Computed values

beta-silicon nitride, RTA solution of the Boltzmann transport equation at 300 K by HSE06 (partly with r²SCAN force constants) + Boltzmann transport (3- and 4-phonon and isotope scattering) (remark: this method makes the pure crystal's conductivity far too high) -> phonon mean free path ℓ at which the normalised accumulated κ is 10% 42 nm, phonon mean free path ℓ at which the normalised accumulated κ is 50% 260 nm, phonon mean free path ℓ at which the normalised accumulated κ is 90% 1800 nm
gallium(III) nitride, RTA solution of the Boltzmann transport equation at 300 K by HSE06 (partly with r²SCAN force constants) + Boltzmann transport (3- and 4-phonon and isotope scattering) -> phonon mean free path ℓ at which the normalised accumulated κ is 10% 70 nm, phonon mean free path ℓ at which the normalised accumulated κ is 50% 390 nm, phonon mean free path ℓ at which the normalised accumulated κ is 90% 5900 nm
ZnInGaO4 (R3m), ordered model, 300 K, relaxation-time approximation by r²SCAN + Boltzmann transport (3- and 4-phonon and isotope scattering) (remark: the real, disordered material conducts heat much less well) -> phonon mean free path ℓ at which the normalised accumulated κ is 10% 8.4 nm, phonon mean free path ℓ at which the normalised accumulated κ is 50% 170 nm, phonon mean free path ℓ at which the normalised accumulated κ is 90% 2300 nm